Simulation summary

compound; case; method; remark; result
amorphous InGaZnO4 with 6.9 OH groups/nm²; "surface Ga atom (bonded to 4 O, and to O of the adsorbate; 2.4 Å below the adsorbate-free surface's top heavy atom) beside intact adsorbed acetic acid, coverage 0.86 × 10¹⁴ cm⁻²"; HSE06 ΔSCF on r²SCAN+rVV10 geometries; "its lab check passed, but had no case like this; one small patch, and a learned potential made the glass; the surface is metastable, as it has a lower form"; Ga 2p3/2 binding energy shift relative to the substrate peak 0.64 eV
silicon (100) surface in the 2×1 reconstruction with one fluorine atom bonded to each dimer atom; "Ga atom (in C2H6Ga; bonded to 2 C, and to Si of the surface) of reacted GaMe3 (split into C2H6Ga (on Si) and CH3 (on Si)), coverage 0.85 × 10¹⁴ cm⁻²"; r²SCAN ΔSCF on r²SCAN+rVV10 geometries; "not checked against measurements; other products may be lower"; "Ga 2p3/2 BE shift vs. Ga with 3 C neighbors in gaseous Me3Ga -0.33 eV; initial-state part of the Ga 2p3/2 shift (relative to Ga bonded to 3 C in gaseous GaMe3) 1.67 eV; final-state (screening) part of the Ga 2p3/2 shift (relative to Ga bonded to 3 C in gaseous GaMe3) -2.00 eV"
α-SiO2(0001) (quartz) with 9.7 geminal Si–OH groups per nm²; Ga atom (bonded to 3 C, and to O of the surface) of intact adsorbed GaMe3, coverage 0.70 × 10¹⁴ cm⁻²; r²SCAN ΔSCF on r²SCAN+rVV10 geometries; not checked against measurements; "Ga 2p3/2 BE shift vs. Ga with 3 C neighbors in gaseous Me3Ga -1.15 eV; initial-state part of the Ga 2p3/2 shift (relative to Ga bonded to 3 C in gaseous GaMe3) -0.33 eV; final-state (screening) part of the Ga 2p3/2 shift (relative to Ga bonded to 3 C in gaseous GaMe3) -0.82 eV"
bare GaN(10-10); "surface Ga atom (bonded to 4 N, and to Hf of the adsorbate; 1.2 Å below the adsorbate-free surface's top heavy atom) beside the adsorbed product of the step HfCl4 → HfCl3* + Cl*, coverage 1.01 per nm²"; HSE06 ΔSCF on r²SCAN+rVV10 geometries; "its lab check passed, but had no case like this; the product may have lower forms"; Ga 2p3/2 binding energy shift relative to the substrate peak 0.53 eV
Ir(111), with a quarter layer of O in fcc hollows (2×2); "Ga atom (in CH3Ga; bonded to C, and to 3 Ir of the surface) of reacted GaMe3 (split into CH3Ga (on Ir) and 2 × CH3 (on Ir)), coverage 0.98 per nm²"; PBEsol ΔSCF on r²SCAN+rVV10 geometries; "not checked against measurements; other products may be lower"; core-level Ga 2p3/2 binding-energy shift (relative to Ga bonded to 3 C in gaseous GaMe3, after adding the adsorbate-free surface's work function) -0.94 eV
hydroxylated monoclinic HfO2(-111), with 2.3 terminal OH and 2.3 bridging OH per nm²; Ga atom (bonded to 3 C, and to O of the surface) of intact adsorbed GaEt3, coverage 0.76 per nm²; HSE06 ΔSCF on r²SCAN+rVV10 geometries; not checked against measurements; core-level Ga 2p3/2 binding-energy shift (relative to Ga bonded to 3 C in gaseous GaEt3) -1.79 eV